Calculated properties

Crystal	Symmetry	System	experiment	Functional	Remark	Electron effective mass [m_0]
Au3PSSe3	Cm	-	-	r2SCAN	-	0.27
C10H10O4S2	P-1	-	-	rVV10	doubtful	2.35
Ca2AuO2Cl	R-3m	biaxially strained by +1% in the (0001) plane	-	LDA	-	0.50
Sr4SeTe3	Cmmm	+2.4% uniaxial strain along [100]	-	r2SCAN	doubtful	0.37
wurtzite-kesterite Ag2ZnSiS4	-	under 1.5 GPa pressure	-	GLLB-SC	-	0.23
Al7Sb5As2	R3m	-	-	r2SCAN	-	0.22
BeZnSi2P4	Aem2	-	-	r2SCAN	doubtful: the gap is so narrow that the bands may be inverted	0.37
C10Br8	P21/c	-	-	r²SCAN+D3(BJ)	-	1.66
CsLaCdS3	Cmcm	-	-	r2SCAN	-	0.35
Mg2PbZnTe4	Pm	at the lattice parameters of Mg2HgZnTe4	-	PBEsol	doubtful: the gap is so narrow that the bands may be inverted	0.29
C9H4Cl3IO	P-1	-	-	HSE06+D3(BJ)	-	2.39
mercuric selenide	P3_221	-	HgSe (F-43m): electron mass = 0.03 m_e (density-of-states)	PBEsol	doubtful: two programs disagree under PBEsol	1.15